[r2SCAN+rVV10] amorphous 73HfO2-27SiO2 (mol%) (remark: a learned potential made the glass): κ_min (Cahill-Pohl, 300 K) = 0.89 W m-1 K-1, high-temperature minimum thermal conductivity (Cahill model) = 0.99 W m-1 K-1, speed of sound (longitudinal) = 4.60 km s⁻¹, transverse speed of sound = 2.45 km s⁻¹
[r2SCAN+rVV10] a-Si42C42N16 (2.716 g/cc) (remark: a learned potential made the glass): κ_min (Cahill-Pohl, 300 K) = 1.6 W m-1 K-1, high-temperature minimum thermal conductivity (Cahill model) = 2.4 W m-1 K-1, speed of sound (longitudinal) = 10.1 km s⁻¹, transverse speed of sound = 6.19 km s⁻¹
[r2SCAN+rVV10] amorphous As19Se81 (remark: a learned potential made the glass; its conductivities tend to be high): κ_min (Cahill-Pohl, 300 K) = 0.24 W m-1 K-1, high-temperature minimum thermal conductivity (Cahill model) = 0.24 W m-1 K-1, speed of sound (longitudinal) = 2.07 km s⁻¹, transverse speed of sound = 1.08 km s⁻¹
[r2SCAN+rVV10] amorphous Nb37Al35La28 oxide (remark: a learned potential made the glass): κ_min (Cahill-Pohl, 300 K) = 0.95 W m-1 K-1, high-temperature minimum thermal conductivity (Cahill model) = 1.1 W m-1 K-1, speed of sound (longitudinal) = 5.30 km s⁻¹, transverse speed of sound = 2.79 km s⁻¹
[r2SCAN+rVV10] a-Si86C14 (2.431 g/cc) (remark: a learned potential made the glass): κ_min (Cahill-Pohl, 300 K) = 1.1 W m-1 K-1, high-temperature minimum thermal conductivity (Cahill model) = 1.4 W m-1 K-1, speed of sound (longitudinal) = 7.98 km s⁻¹, transverse speed of sound = 4.72 km s⁻¹
[r2SCAN+rVV10] a-Si0.69Al0.31O0.738N0.738 (remark: a learned potential made the glass): κ_min (Cahill-Pohl, 300 K) = 1.5 W m-1 K-1, high-temperature minimum thermal conductivity (Cahill model) = 2.0 W m-1 K-1, speed of sound (longitudinal) = 8.63 km s⁻¹, transverse speed of sound = 4.91 km s⁻¹
[r2SCAN+rVV10] amorphous 26.6Ta2O5-73.4TeO2 (mol%) (remark: a learned potential made the glass): κ_min (Cahill-Pohl, 300 K) = 0.63 W m-1 K-1, high-temperature minimum thermal conductivity (Cahill model) = 0.66 W m-1 K-1, speed of sound (longitudinal) = 3.44 km s⁻¹, transverse speed of sound = 1.94 km s⁻¹
[r2SCAN+rVV10] amorphous 55In2O3-45SnO2 (mol%) (remark: a learned potential made the glass): κ_min (Cahill-Pohl, 300 K) = 0.92 W m-1 K-1, high-temperature minimum thermal conductivity (Cahill model) = 1.0 W m-1 K-1, speed of sound (longitudinal) = 5.12 km s⁻¹, transverse speed of sound = 2.58 km s⁻¹